When the recoil ejection of Si(NH2) from the surface of amorphous Si2N2O with 1.7 NH2, 3.4 OH and 3.4 NH per nm² (kick along the outward normal to the group Si(NH2) as a whole, which has 2 Si-O and 1 Si-N bonds to the surface and whose Si lies 2.33 Å below the highest atom, 1.18 nm² cell at 0 K, one trajectory after a recoil of 21.56 eV) is calculated with r2SCAN molecular dynamics (remark: a learned potential made the glass), the maximum restoring force on Si(NH2) is 12.15 eV/Å, the Si(NH2) displacement along the outward normal at peak force is 0.940 Å, the Si(NH2) exit angle relative to the normal as it clears the surface is 14 degrees, the E∥ of Si(NH2) as it clears the surface is 0.13 eV, the internal kinetic energy E_kin,int of Si(NH2) on clearing the surface is 0.28 eV and the slab kinetic energy as Si(NH2) clears the surface is 4.42 eV.